At the HSE06 hybrid DFT level, I on Si's site in diamond cubic Si (Fd-3m) shows a d$_{min}$(I–Si), q = +2 of 2.70 Å, an off-center distance of the I dopant, charge state +2 of 0.04 Å, a d$_{min}$(I–Si), q = +1 of 2.70 Å, an off-center distance of the I dopant, charge state +1 of 0.04 Å, a d$_{min}$(I–Si), q = 0 of 2.68 Å and an off-center distance of the I dopant, charge state 0 of 0.41 Å.